First-principles data

Crystal & Space group & System & Theory & Remark & ΔH$_{f}$ [eV atom⁻¹] \\
\hline
Mo$_{3}$NbN$_{4}$ & P$\bar{6}$m2, hexagonal & ordering with P$\bar{6}$m2 symmetry, 12% of pairs unlike & DFT-PBEsol & doubtful: it includes the strain energy of another functional's geometry & -0.77 \\